{"compound": "molybdenum rhenium phosphide Mo₄ReP₅", "space_group": "Amm2", "system": "(0 0 1)-oriented surface", "method": "PET-MAD (on structures that it relaxed, not DFT)", "barrier to splitting gaseous N2 by a learned potential, which relaxed the structures [eV]": 0.61, "barrier to splitting adsorbed N2 by a learned potential, which relaxed the structures [eV]": 1.77}
{"compound": "Li-Mg-Hf-Pd compound LiMgHfPd", "space_group": "P4/nmm", "system": "(0 0 1)-oriented surface", "method": "PET-MAD (on structures that it relaxed, not DFT)", "barrier to splitting gaseous N2 by a learned potential, which relaxed the structures [eV]": 0.11, "barrier to splitting adsorbed N2 by a learned potential, which relaxed the structures [eV]": 1.47}
{"compound": "Ca4Cu3P3", "space_group": "R3m", "system": "(0001) surface", "method": "PET-MAD (on structures that it relaxed, not DFT)", "barrier to splitting gaseous N2 by a learned potential, which relaxed the structures [eV]": 1.77, "barrier to splitting adsorbed N2 by a learned potential, which relaxed the structures [eV]": 2.85}
{"compound": "CaRu3Rh3P4", "space_group": "P-6m2", "system": "(10-11) surface", "method": "PET-MAD (on structures that it relaxed, not DFT)", "barrier to splitting gaseous N2 by a learned potential, which relaxed the structures [eV]": 1.93, "barrier to splitting adsorbed N2 by a learned potential, which relaxed the structures [eV]": 3.44}
{"compound": "ThRhSbP (1 0 1)", "space_group": "P4/nmm", "method": "PET-MAD, on structures that it relaxed and DFT didn't", "remark": "on (101), nearest to Rh and Sb", "barrier to splitting gaseous N2 by a learned potential, which relaxed the structures [eV]": 0.98, "barrier to splitting adsorbed N2 by a learned potential, which relaxed the structures [eV]": 1.56, "transition-state energy for splitting N2 by a learned potential, which relaxed the structures [eV]": 0.98}
{"compound": "MAB phase Mo₂AlB₂ (0 1 0)", "method": "PET-MAD, on structures that it relaxed and DFT didn't", "remark": "on (010), nearest to Al and Mo", "barrier to splitting gaseous N2 by a learned potential, which relaxed the structures [eV]": 0.62}
{"compound": "DyCo2RuB2", "space_group": "Cmmm", "system": "(010) surface", "method": "PET-MAD (on structures that it relaxed, not DFT)", "barrier to splitting gaseous N2 by a learned potential, which relaxed the structures [eV]": 0.74, "barrier to splitting adsorbed N2 by a learned potential, which relaxed the structures [eV]": 2.13}
{"compound": "Th-Ru-Pb compound Th₂Ru₂Pb", "space_group": "Cmmm", "system": "(0 1 0)-oriented surface", "method": "PET-MAD, on structures that it relaxed and DFT didn't", "remark": "on the Th side of (010), nearest to Ru", "barrier to splitting gaseous N2 by a learned potential, which relaxed the structures [eV]": 0.10, "barrier to splitting adsorbed N2 by a learned potential, which relaxed the structures [eV]": 0.88, "transition-state energy for splitting N2 by a learned potential, which relaxed the structures [eV]": 0.10, "energy of N2's fragments side by side by a learned potential, which relaxed the structures [eV]": -1.48}
{"compound": "lanthanum iron silicide LaFe₂Si₂", "space_group": "I4/mmm", "system": "(0 0 1)-oriented surface", "method": "PET-MAD (on structures that it relaxed, not DFT)", "barrier to splitting gaseous N2 by a learned potential, which relaxed the structures [eV]": 1.26, "barrier to splitting adsorbed N2 by a learned potential, which relaxed the structures [eV]": 1.72}
{"compound": "titanium molybdenum ruthenium arsenide TiMoRu₂As₂", "space_group": "P2₁/m", "system": "(1 0 1)-oriented surface", "method": "PET-MAD, on structures that it relaxed and DFT didn't", "remark": "on (101), nearest to Ru", "barrier to splitting gaseous N2 by a learned potential, which relaxed the structures [eV]": 0.85, "barrier to splitting adsorbed N2 by a learned potential, which relaxed the structures [eV]": 1.90, "transition-state energy for splitting N2 by a learned potential, which relaxed the structures [eV]": 0.85}